Computed values

| compound | symmetry | system | theory | result |
|---|---|---|---|---|
| B6Re2W | Cmcm, orthorhombic | - | DFT (r2SCAN) | B0 344 GPa |
| InNaTe2 | I-42d, tetragonal | - | r2SCAN+rVV10 | density 4.39 g/cm^3; energy relative to the most stable decomposition products 23 meV atom⁻¹; cohesive energy per atom 2.90 eV per atom |
| Cl4K2Mg | I4/mmm, tetragonal | - | DD-r2SCANH | smallest vertical gap relative to the band gap Eg, both from DD-r2SCANH 0.26 eV |
| Rb2Zr2SnS6 | P-31m | no spin | DFT (r2SCAN) | density 3.49 g/cm^3; cohesive energy per atom 4.61 eV per atom |